{"formula": "RuRh4", "sg": "C2/m", "xc": "DFT (PBEsol)", "density of states within about 0.4 eV of the Fermi level [states/eV per atom]": 1.199, "shear modulus (Hill average) [GPa]": 185.0, "Young's modulus (Hill average) [GPa]": 461.9, "Poisson's ratio (Hill average)": 0.248, "longitudinal speed of sound in a polycrystal [km/s]": 6.609, "transverse speed of sound in a polycrystal [km/s]": 3.826}
{"formula": "Sc2Ni5Cu5", "sg": "Pmmm", "case": "Ti substituting for Sc (next to 10 Cu and 8 Ni), 1 in 4", "xc": "rev-vdW-DF2", "density of states within about 0.4 eV of the Fermi level [states/eV per atom]": 0.819}
{"formula": "PtMn", "sg": "P4/mmm", "experiment": "ordered moment = 4.3 μB (for Mn, atomically ordered)", "xc": "MS0", "remark": "doubtful: the run may have ended in a false, metastable or unconverged electronic or spin state", "density of states within about 0.4 eV of the Fermi level [states/eV per atom]": 0.430, "largest spin moment on one atom [μB]": 3.863}
{"formula": "Ti3Ru8Al5", "sg": "I4mm", "xc": "r2SCAN meta-GGA", "density of states within about 0.4 eV of the Fermi level [states/eV per atom]": 0.645}
{"formula": "NbNiSi2", "sg": "P4/nmm", "xc": "DFT (PBEsol)", "density of states within about 0.4 eV of the Fermi level [states/eV per atom]": 0.583, "spin polarisation near the Fermi level [%]": -3.12, "largest spin moment on one atom [μB]": 0.138}
{"formula": "Sr2LiAg3Al2Se8", "sg": "P2", "xc": "DFT (PBEsol)", "density of states within about 0.4 eV of the Fermi level [states/eV per atom]": 0.294, "energy of mixing from SrAg2AlSe4 and SrLi2AlSe4 in the I222 structure [meV/atom]": -8.578}
{"formula": "YNi2Zn3", "sg": "P6/mmm", "case": "neutral Y vacancy, 36-atom cell", "xc": "HSE12s", "density of states within about 0.4 eV of the Fermi level [states/eV per atom]": 0.433}
{"formula": "Co5Al6", "sg": "C2/m", "case": "Sn(Al) (12-fold site), 1 out of 18", "xc": "rev-vdW-DF2", "density of states within about 0.4 eV of the Fermi level [states/eV per atom]": 0.467}